First-principles data

compound  symmetry  functional  result
SrAg9Bi2  R-3m  r²SCAN  R(450 nm) 52 %; R(550 nm) 63 %; R(633 nm) 69 %; R(650 nm) 70 %
Pt3Ag5  C2/m  r²SCAN  ρ × λ (worst axis) 15.8 ×10⁻¹⁶ Ω m²
KCeHgCl6  P-31c  r²SCAN+rVV10  energy above the convex hull 78 meV per atom; E_coh per atom 3.50 eV/atom; calculated density 3.52 g cm⁻³; DFT+SOC formation energy -1.953 eV/atom
ZrGaSi  Cmcm  r²SCAN  Si 3p electron count per atom (filled states) 2.7; centre of gravity of the occupied Si 3p states with respect to the Fermi energy -3.43 eV
MgCo4O8  C2  r²SCAN+U  density-of-states mass of conduction electrons 2.2 m0; N_C (300 K) 8e+19 per cm³; ΔE to next CB (same spin) 0.02 eV; effective mass of holes 4.2 m0; effective hole mass for density of states calculations 5.0 m0; N_V (300 K) 2.8e+20 per cm³
Ca3MgPa2N6  C2/m  r²SCAN  volume per atom 14.7 Å³ per atom
NH4Au(SCN)2  C2/c  r²SCAN+rVV10  formation energy from the elements -0.05 eV/atom
Sc5Mg2Ni2Rh  P4/mbm  r²SCAN  shear modulus of elasticity 31.7 GPa; modulus of elasticity 84.5 GPa; Poisson coefficient 0.33; calculated density 4.25 g cm⁻³; incompressibility K 84.8 GPa; universal elastic anisotropy index 0.21
Co2F5  P-1  r²SCAN+U  N_V (300 K) 1.7e+21 per cm³; E(VB) − E(VB−1) in the spin channel of the valence-band maximum 0.00 eV; energy separation between the spin-up and spin-down valence-band maxima 0.66 eV
Ca5Ni2Sb  I4/mcm  r²SCAN  N(E_F) 0.51 per eV per atom
LiBiF4  I41/a  GW (G₀W₀@r²SCAN)  theoretical bandgap energy 7.92 eV
LiPbCeBr6  P-31c  HSE06  theoretical bandgap energy 4.22 eV